compound, space group, method, remark, result
V2USe6, C2/m, r²SCAN+rVV10, -, computed insulating-spin bandgap 1.17 eV
pyrostilpnite (silver orthothioantimonite), -, DFT-r2SCAN, -, second-order elastic constant C11 34.5 GPa; second-order elastic constant C12 23.0 GPa; second-order elastic constant C13 25.2 GPa; second-order elastic constant C22 46.3 GPa; second-order elastic constant C23 23.0 GPa; second-order elastic constant C33 44.4 GPa
Sn2ZnBa8, C2/m, DFT-r2SCAN, -, second-order elastic constant C44 12.7 GPa; second-order elastic constant C55 7.1 GPa; second-order elastic constant C66 13.5 GPa; second-order elastic constant C15 -2.3 GPa; second-order elastic constant C25 -0.5 GPa; second-order elastic constant C35 -1.2 GPa
Au5SiSb, P4/mmm, DFT-r2SCAN, -, hyperbolic window width 0.00 eV; average interband ε₂ between 800 and 2500 nm 41
PdRb2I3F, Amm2, r²SCAN+rVV10, -, a-axis hole effective mass 0.66 m₀; hole effective mass along b 4.4 m₀; hole mass parallel to the c-axis 12 m₀
Rh3YbB2, P6/mmm, DFT-r2SCAN, -, Im ε_inter at ħω = 0.5 eV 72; Im ε_inter at ħω = 0.75 eV 33; Im ε_inter at ħω = 1 eV 20; Im ε_inter at ħω = 1.25 eV 20; Im ε_inter at ħω = 1.5 eV 18; Im ε_inter at ħω = 2 eV 18
TcRb2I5Br, I4mm, DFT-HSE06, -, computed energy band gap 1.79 eV
AlRu6Si5, Immm, DFT-r2SCAN, -, formation energy from the elements -0.71 eV per atom
SrNi2Ge2, P4/nmm, DFT-r2SCAN, -, CIE 1976 lightness 78; redness (a*) 0.00; b* (CIELAB color) 16; C* (CIELAB color) 16
Cu6HfSc5, Cmmm, DFT-r2SCAN, -, Re(ε) at 633 nm -2.3; absorptive part ε_2 of the complex permittivity for 633 nm light 8.1
YAuSi, Immm, DFT-r2SCAN, -, hyperbolic window width 0.00 eV; average interband ε₂ between 800 and 2500 nm 24
Pd4Y5Ge6, Immm, DFT-r2SCAN, -, ω_p 2.19 eV; root-mean-square Fermi velocity 3.71 ×10⁵ m/s; product of electrical resistivity ρ and carrier mean free path λ 43.5 ×10⁻¹⁶ Ω m²; smallest intraband plasma frequency 1.57 eV; ħω_p (max) 3.00 eV; best-axis ρλ 26.8 ×10⁻¹⁶ Ω m²
ZrPuH4, P4/mmm, DFT-r2SCAN, -, computed energy band gap 0.00 eV
RhErSr3O6, R-3c, r²SCAN shifted to the HSE06 gap, 4f levels left out, optical absorption edge at 1 μm⁻¹ (direct transitions only) 4.21 eV; computed E_onset − E_g 0.11 eV; optical absorption edge at 10 μm⁻¹ (direct transitions only) 4.35 eV; optical absorption coefficient for vertical transitions at a wavelength of 589 nm 0.00 per μm; photovoltaic efficiency limit of a 0.5 μm film from direct optical transitions 0.0 %
Ba6AgAs, P-31c, DFT-r2SCAN, -, formation energy from the elements -0.43 eV per atom
AlMgBO4, Pnma, DFT-r2SCAN, -, second-order elastic constant C44 137 GPa; second-order elastic constant C55 112 GPa; second-order elastic constant C66 101 GPa
RuSiP3O11, R-3c, DFT-r2SCAN, -, mean atoms-in-molecules (AIM) basin volume for Ru 12.1 Å³; mean atoms-in-molecules (AIM) basin volume for Si 2.7 Å³; mean atoms-in-molecules (AIM) basin volume for P 2.8 Å³; mean atoms-in-molecules (AIM) basin volume for O 15.4 Å³
ordered Rb0.5Na0.5Hg2, P6/mmm, DFT-r2SCAN, -, reflectivity for light of wavelength 450 nm 40 %; reflectivity for light of wavelength 550 nm 40 %; reflectivity for light of wavelength 633 nm 54 %; reflectivity for light of wavelength 650 nm 55 %
Cu2Y5Te, I4/mcm, DFT-r2SCAN, -, partial DOS of Y 4d states at E_F per eV and Y atom 0.71; partial DOS of Cu 3d states at E_F per eV and Cu atom 0.067; partial DOS of Te 5s states at E_F per eV and Te atom 0.006; partial DOS of Te 5p states at E_F per eV and Te atom 0.043
trimanganese silicide (Mn3Si), I4/mmm, DFT-r2SCAN, -, "resistivity × MFP, worst axis 24.3 ×10⁻¹⁶ Ω m²; spin polarization of the current -62 %"
Mg6Pd16Si7, Fm-3m, DFT-r2SCAN, -, shortest Pd–Si distance 2.43 Å; shortest Mg–Pd distance 2.78 Å
PdIr2Rh, R-3m, DFT-r2SCAN, -, density of electronic states at ε_F 1.24 per eV per atom
CuFe2V3O12, P-1, r²SCAN+U, -, hole effective mass m_h* at 9° from [010] 26 m₀
Nb3CTe3, P21/m, DFT-r2SCAN, -, "resistivity × MFP, worst axis 61.5 ×10⁻¹⁶ Ω m²"